DFT results

At the r²SCAN+rVV10 level, Ba2NiPt (space group #160) shows a calculated layer band gap of 0.00 eV.
According to r²SCAN+rVV10, Lu(SH)S (space group Cmc21) has a calculated layer band gap of 2.60 eV and a calculated layer least direct gap of 3.04 eV.
According to r²SCAN+rVV10, CaAu2GeSe2S2 (space group #5) has a calculated layer band gap of 2.43 eV and a calculated layer band gap with spin-orbit coupling of 2.25 eV.
According to hybrid DFT (HSE06), TlBrF2 (space group #12) has a calculated layer band gap of 3.78 eV.
At the hybrid DFT (HSE06) level, BiSe2 (space group C2/m) shows a calculated layer band gap of 1.80 eV.
According to r²SCAN+rVV10, titanium ditelluride (space group #164) has a calculated layer band gap of 0.00 eV.
According to r²SCAN+U+rVV10, Mn2RhO6 (space group #162) has a calculated layer band gap of 0.30 eV and a calculated layer least direct gap within one spin of 0.44 eV.
At the hybrid DFT (HSE06) level, CaMgPBr (space group R-3m) shows a calculated layer band gap of 2.82 eV.
According to hybrid DFT (HSE06), Sn2Se3S (space group #166) has a calculated layer band gap of 1.48 eV.
At the r²SCAN+rVV10 level, Bi2MgTe4 (space group #166) shows a calculated layer band gap of 1.46 eV, a calculated layer least direct gap of 1.64 eV and a calculated layer band gap with spin-orbit coupling of 0.56 eV.
At the hybrid DFT (HSE06) level, C3H4CuN3S (space group #14) shows a calculated layer band gap of 3.03 eV.
According to r²SCAN+rVV10, GdOI (space group P4/nmm) has a calculated layer band gap of 3.54 eV, a calculated layer least direct gap of 3.65 eV and a calculated layer band gap with spin-orbit coupling of 3.29 eV.